Calculated properties

crystal; space group; method; result
O4 Pd1 Te1; No. 15; GGA-PBEsol; "calculated density 5.116 g/cm³; average nearest-neighbor distance 1.941 Å; a-axis length 8.526 Å; cell length c 6.491 Å; interaxial angle β in the conventional cell 92.48 deg"
NbWVO9; P3m1; r²SCAN; "calculated density 4.681 g/cm³; average nearest-neighbor distance 1.802 Å; a-axis length 5.402 Å; cell length c 6.620 Å"
As4 Ge1 Mg2 Sn1; No. 82; r²SCAN; "calculated density 4.284 g/cm³; average nearest-neighbor distance 2.507 Å; a-axis length 6.022 Å; cell length c 11.54 Å; ⟨d_NN⟩ (Mg site, 4-fold coordination) 2.619 Å"
Na4SeS; P4/mmm; GGA-PBEsol; "calculated density 2.317 g/cm³; average nearest-neighbor distance 2.851 Å; average distance from S to its 8 nearest neighbors 2.842 Å; average distance from Se to its 8 nearest neighbors 2.897 Å"